Calculated properties

Within r²SCAN, TaScEu₂N₄ (space group P2/m) is found to have a computed bandgap of 0.00 eV.
Within r²SCAN, Sr2VO3Cl (space group P4/nmm) is found to have a computed bandgap of 0.00 eV.